DFT results

Compound	Symmetry	Functional	Remark	Orientationally averaged electronic relative permittivity εr,∞	Static refractive index n(0) averaged over directions
CsRbPdHgI6	I-4m2	DFT (PBE)	doubtful	6.765	2.601